Simulation summary

Sn₂ZnY(100) surface (space group P4/nmm, No. 129), 4.3-Å-thick slab
functional: r2SCAN+SOC
remark: doubtful: it includes the strain energy of another functional's geometry
specific surface energy: 0.88 J/m^2

Ti2CoIn (space group C2/m), (100) surface, 18.5 Å film
functional: PET-OMat-S (machine-learned potential)
specific surface energy: 1.49 J/m^2

Mo₄WSi₃(101) surface (space group I4/mcm, No. 140), 4.4-Å-thick slab
functional: PBEsol
specific surface energy: 2.49 J/m^2

HgCdBeS₃(11-20) surface (space group P3m1, No. 156), 5.8-Å-thick slab
functional: r2SCAN
specific surface energy: 0.25 J/m^2

CuPd₃Fe(001) surface (space group Cmcm, No. 63), 5.8-Å-thick slab
functional: PBEsol
specific surface energy: 2.01 J/m^2

BiYO₃(0001) surface (space group R-3, No. 148), 4.9-Å-thick slab
functional: PBEsol
specific surface energy: 1.43 J/m^2

ScZrRh2 (space group Fm-3m), (110) surface, 11.4 Å film
functional: r2SCAN
specific surface energy: 1.51 J/m^2

RbKCdO2 (space group I4mm), (110) surface, 8.5 Å film
functional: r2SCAN
specific surface energy: 0.20 J/m^2

HfNbInC (space group P-3m1), (11-20) surface, 4.8 Å film
functional: PBEsol
specific surface energy: 2.37 J/m^2

Zn₂Ag₃F₈(010) surface (space group C2/m, No. 12), 9.6-Å-thick slab
functional: HSE06
remark: doubtful: it includes the strain energy of another functional's geometry
specific surface energy: 0.23 J/m^2

TaHfC₂(110) surface (space group P4/nmm, No. 129), 11.3-Å-thick slab
functional: r2SCAN+SOC
remark: doubtful: it includes the strain energy of another functional's geometry
specific surface energy: 1.67 J/m^2

AgAl (space group P21/m), (001) surface, 6.6 Å film
functional: r2SCAN
specific surface energy: 0.86 J/m^2

Sc₃YMg₃(0001) surface (space group P6₃/m, No. 176), 13.1-Å-thick slab
functional: HSE06
remark: doubtful: it includes the strain energy of another functional's geometry
specific surface energy: 1.07 J/m^2

PdF₄(100) surface (space group Fdd2, No. 43), 6.9-Å-thick slab
functional: r2SCAN
remark: doubtful: it includes the strain energy of another functional's geometry
specific surface energy: 1.07 J/m^2

RhCu5 (space group P4/mmm), (101) surface, 10.0 Å film
functional: BLYP
remark: doubtful: it includes the strain energy of another functional's geometry
specific surface energy: 1.30 J/m^2

FePt4 (space group R-3m), (10-11) surface, 4.7 Å film
functional: PBEsol
specific surface energy: 2.10 J/m^2

Ti3Co2Au3 (space group P-62m), (10-10) surface, 17.6 Å film
functional: PBEsol
specific surface energy: 2.55 J/m^2

Hf2PdCu2 (space group P4/mbm), (100) surface, 6.8 Å film
functional: HSE06
remark: doubtful: it includes the strain energy of another functional's geometry
specific surface energy: 1.83 J/m^2

Au₃LaSr(001) surface (space group Cmcm, No. 63), 9.1-Å-thick slab
functional: r2SCAN+rVV10
remark: doubtful: it includes the strain energy of another functional's geometry
specific surface energy: 1.07 J/m^2

NbAgCs₂S₄(010) surface (space group Fddd, No. 70), 7.0-Å-thick slab
functional: r2SCAN
specific surface energy: 0.20 J/m^2

Ag₂Ba(11-20) surface (space group P6/mmm, No. 191), 12.0-Å-thick slab
functional: r2SCAN+SOC
remark: doubtful: it includes the strain energy of another functional's geometry
specific surface energy: 0.67 J/m^2

BaNa₂SiSe₄(100) surface (space group I-42m, No. 121), 11.1-Å-thick slab
functional: AM05
remark: doubtful: it includes the strain energy of another functional's geometry
specific surface energy: 0.31 J/m^2

HfSc₂Mg(10-10) surface (space group R-3m, No. 166), 9.2-Å-thick slab
functional: LDA
remark: doubtful: it includes the strain energy of another functional's geometry
specific surface energy: 1.53 J/m^2

rutile GeO₂(100) surface (space group P4₂/mnm, No. 136), 4.4-Å-thick slab
functional: rigid-ion Morse (force field)
specific surface energy: 2.05 J/m^2